Calculated properties

Formula; Space group; Theory; Remark; Result
Ga₇BiAg₈Te₈S₈; P1; HSEsol; -; "computed band gap with spin-orbit coupling 1.46 eV; density 5.76 g/cm³; energy above competing phases 58 meV/atom"
HfSi26C27; F-43m; r2SCANh; -; "computed band gap with spin-orbit coupling 2.32 eV; density 3.62 g/cm³; energy above competing phases 65 meV/atom"
PbTe₈Se₇O₃₂; P1; r2SCANh; -; "computed band gap with spin-orbit coupling 2.84 eV; density 4.92 g/cm³; energy above competing phases 49 meV/atom"
barium strontium tantalum oxide Ba₇SrTa₃₂O₈₈; P312; HSE06; -; computed band gap with spin-orbit coupling 4.80 eV
SnHgB₄C₁₆N₁₆; P3̄m1; HSE06+D3; -; "computed band gap with spin-orbit coupling 4.67 eV; density 2.02 g/cm³; energy above competing phases 689 meV/atom"
Ag8Cd4Si4SeS15; Cm; r2SCANh; -; "computed band gap with spin-orbit coupling 1.94 eV; density 4.59 g/cm³; energy above competing phases 18 meV/atom"
lithium barium copper oxide LiBa₁₆Cu₃₁O₃₂; C2/m; HSE06; -; "computed band gap with spin-orbit coupling 2.58 eV; density 5.83 g/cm³; energy above competing phases 3 meV/atom"
AlTe₈Se₇O₃₂; P1; r2SCANh; -; "computed band gap with spin-orbit coupling 1.48 eV; density 4.62 g/cm³; energy above competing phases 76 meV/atom"
PbBe₁₆Ge₈Si₇P₃₂; I4̄; r2SCANh; -; "computed band gap with spin-orbit coupling 1.57 eV; density 3.19 g/cm³; energy above competing phases 19 meV/atom"
LuPr₁₅I₁₆O₈₀; C2; HSE06; 4f levels left out; computed band gap with spin-orbit coupling 3.16 eV
bismuth magnesium niobium oxide Bi₁₅Mg₃₂NbO₇₂; P3; HSE06; -; computed band gap with spin-orbit coupling 2.94 eV
ScGa7Al8As8P8; P1; r2SCANh; -; "computed band gap with spin-orbit coupling 2.18 eV; density 3.79 g/cm³; energy above competing phases 75 meV/atom"
Al₁₅Cu₁₆AsSe₁₆S₁₆; C2; r2SCANh; -; "computed band gap with spin-orbit coupling 1.99 eV; density 4.23 g/cm³; energy above competing phases 30 meV/atom"
magnesium cadmium beryllium telluride Mg₁₁Cd₄BeTe₁₆; I4̄2m; HSEsol; -; "computed band gap with spin-orbit coupling 2.39 eV; density 4.41 g/cm³; energy above competing phases 12 meV/atom"
bismuth scandium indium oxide BiSc₁₆In₁₅O₄₈; R3; r2SCANh; -; "computed band gap with spin-orbit coupling 3.60 eV; density 5.81 g/cm³; energy above competing phases 44 meV/atom"
strontium lutetium gold oxide Sr₂₀LuAu₇O₃₂; I4̄2m; r2SCANh; -; "computed band gap with spin-orbit coupling 2.80 eV; density 6.99 g/cm³; energy above competing phases 40 meV/atom"